1. CsTiO6Cl (space group P312): r2SCAN static ε_r 12
2. ZnGa2GeN4 (space group I-42m): r2SCAN lattice constant a 4.531 Å, lattice parameter c 8.880 Å, ρ 6.075 g/cm3, average nearest-neighbor distance ⟨d_NN⟩ 1.909 Å, minimum first-shell distance around N 1.867 Å, distance from N to its farthest first-shell neighbor 2.035 Å